Q: What does HSE06 give for BiIn₂Ni₃ [P6/mmm] (ordering with P6/mmm symmetry, 33% of pairs unlike) (remark: doubtful: a label or description may not fit the structure that was computed)?
A: The DOS near EF (about ±0.4 eV) is 0.293 states/eV per atom.

Q: What does r²SCAN give for Hf₃Si₄Ta₃ [Amm2] (uniaxially strained by +1% along [100])?
A: The longest Ta bond length in the first coordination shell is 2.738 Å and the average transverse strain is -0.252 %.